Calculations on a surface W atom (bonded to 10 W, and to O and C of the adsorbate; level with the adsorbate-free surface's top heavy atom; one of 3 alike) beside intact adsorbed Mo(CO)6 on W(110) (clean surface) (coverage 0.88 per nm²) with RPBE ΔSCF on r2SCAN+rVV10 geometries (remark: its lab check passed, but had no case like this; at best metastable, as a reacted form is lower) yield a W 4f7/2 core-level binding energy relative to E_F (calibrated against one experimental peak) of 31.35 eV and a W 4f7/2 BE shift from the substrate signal of -0.04 eV.